First-principles data

## kusachiite (Bi2CuO4)
r²SCAN+U results
ρ: 8.57 g/cm3
E_hull (compound itself excluded from the hull): -29 meV atom⁻¹
observed: density 8.56 g/cm³

## L12 TiPt3 (space group Pm-3m)
r²SCAN results
ρ: 17.44 g/cm3
E_hull (compound itself excluded from the hull): -63 meV atom⁻¹
crystal binding energy relative to isolated atoms: 6.35 eV per atom
Fermi-level density of states: 0.25 per eV per atom

## C5 Ti4 Zr1 (space group R-3m), nonmagnetic calculation
r²SCAN results
ρ: 5.30 g/cm3
crystal binding energy relative to isolated atoms: 7.19 eV per atom
Fermi-level density of states: 0.131 per eV per atom

## I6 Rb2 Sn1 (space group Fm-3m)
r²SCAN results
ρ: 4.36 g/cm3
E_hull (compound itself excluded from the hull): 10 meV atom⁻¹
crystal binding energy relative to isolated atoms: 2.38 eV per atom

## Li1 O4 Si1 Y1 (space group P21/c)
r²SCAN results
ρ: 3.76 g/cm3
E_hull (compound itself excluded from the hull): -8 meV atom⁻¹
crystal binding energy relative to isolated atoms: 6.37 eV per atom

## LuMoO4 (space group P2/c), no spin
r²SCANh results
ρ: 8.00 g/cm3

## Li2 S3 Si1 (space group Cmc21)
r²SCAN+rVV10 results
ρ: 1.98 g/cm3
E_hull (compound itself excluded from the hull): -14 meV atom⁻¹
crystal binding energy relative to isolated atoms: 4.09 eV per atom
observed: density 1.97 g/cm³ (equilibrium orthorhombic, calculated from lattice parameters)

## Nb2 Si1 Te4 (space group P-1)
r²SCAN+rVV10 results
ρ: 6.65 g/cm3
E_hull (compound itself excluded from the hull): -29 meV atom⁻¹
crystal binding energy relative to isolated atoms: 4.62 eV per atom

## ZnHPO4·H2O (space group P1)
r²SCAN+rVV10 results
ρ: 3.30 g/cm3
E_hull (compound itself excluded from the hull): 30 meV atom⁻¹
crystal binding energy relative to isolated atoms: 4.34 eV per atom

## O4 Sn1 Zr1 (space group Cmmm)
r²SCAN results
ρ: 6.05 g/cm3
E_hull (compound itself excluded from the hull): 41 meV atom⁻¹
crystal binding energy relative to isolated atoms: 6.12 eV per atom

## La2SnO2 (space group I4/mmm)
r²SCAN results
ρ: 5.95 g/cm3
E_hull (compound itself excluded from the hull): -10 meV atom⁻¹
crystal binding energy relative to isolated atoms: 6.10 eV per atom
Fermi-level density of states: 0.31 per eV per atom

## orthorhombic RbCaF3
r²SCAN results
ρ: 3.47 g/cm3
E_hull (compound itself excluded from the hull): -9 meV atom⁻¹
crystal binding energy relative to isolated atoms: 4.80 eV per atom
observed: RbCaF3 (cubic perovskite, Pm-3m): density 3.429 g/cm³ (298 K, X-ray density)

## α-Co (space group P63/mmc)
r²SCAN results
ρ: 9.23 g/cm3
E_hull (compound itself excluded from the hull): 42 meV atom⁻¹
crystal binding energy relative to isolated atoms: 4.67 eV per atom
Fermi-level density of states: 0.79 per eV per atom
observed: density 8.9 g/cm³ (α, hcp, 293 K), cohesive energy 426 kJ/mol, or 4.42 eV per atom (enthalpy of atomization)

## Ca1 Ga1 P1 (space group Cmcm)
r²SCAN results
ρ: 3.54 g/cm3
E_hull (compound itself excluded from the hull): 3 meV atom⁻¹
crystal binding energy relative to isolated atoms: 3.72 eV per atom
Fermi-level density of states: 0.04 per eV per atom

## Si1 Te1 Th1 (space group I4/mmm)
r²SCAN results
ρ: 7.98 g/cm3
E_hull (compound itself excluded from the hull): 32 meV atom⁻¹
crystal binding energy relative to isolated atoms: 5.30 eV per atom
Fermi-level density of states: 0.20 per eV per atom
observed: Si1 Te1 Th1 (tetragonal): density 8.07 g/cm³ (powder, calculated from X-ray cell)

## Au3 Nb1 (space group P4/mmm)
r²SCAN+rVV10 results
ρ: 16.47 g/cm3
E_hull (compound itself excluded from the hull): 8 meV atom⁻¹
crystal binding energy relative to isolated atoms: 4.68 eV per atom
Fermi-level density of states: 0.53 per eV per atom

## B2 Ni3 Pt2 (space group C2/m)
r²SCAN results
ρ: 13.32 g/cm3
E_hull (compound itself excluded from the hull): 35 meV atom⁻¹
crystal binding energy relative to isolated atoms: 5.60 eV per atom
Fermi-level density of states: 0.42 per eV per atom

## N6 Np1 Th3 (space group R-3)
r²SCAN results
ρ: 9.90 g/cm3
E_hull (compound itself excluded from the hull): -50 meV atom⁻¹
crystal binding energy relative to isolated atoms: 6.84 eV per atom

## NaGaTe2 (space group I-42d)
r²SCAN results
ρ: 4.27 g/cm3
crystal binding energy relative to isolated atoms: 2.83 eV per atom

## Co2 Sc1 (space group Fd-3m)
r²SCAN results
ρ: 6.59 g/cm3
E_hull (compound itself excluded from the hull): -49 meV atom⁻¹
crystal binding energy relative to isolated atoms: 4.77 eV per atom
Fermi-level density of states: 0.99 per eV per atom

## Hf2 Ni1 (space group I4/mcm)
r²SCAN results
ρ: 13.04 g/cm3
E_hull (compound itself excluded from the hull): 13 meV atom⁻¹
crystal binding energy relative to isolated atoms: 6.16 eV per atom
Fermi-level density of states: 0.65 per eV per atom

## Ni1 O6 Sr2 W1 (space group I4/m)
r²SCAN results
ρ: 6.99 g/cm3
E_hull (compound itself excluded from the hull): -28 meV atom⁻¹
observed: Ni1 O6 Sr2 W1 (tetragonal double perovskite, I4/m): density 6.97 g/cm³ (powder, nanostructure, 292 K, X-ray density, nanocrystalline, 49 nm crystallites, XRD Rietveld refinement)

## Pb1 S4 Tl2 Zr1 (space group C2/c)
r²SCAN results
ρ: 6.68 g/cm3
E_hull (compound itself excluded from the hull): -8 meV atom⁻¹
crystal binding energy relative to isolated atoms: 4.12 eV per atom

## SrGaN (space group P4/nmm)
r²SCAN results
ρ: 5.08 g/cm3
E_hull (compound itself excluded from the hull): 22 meV atom⁻¹
crystal binding energy relative to isolated atoms: 3.86 eV per atom
Fermi-level density of states: 0.17 per eV per atom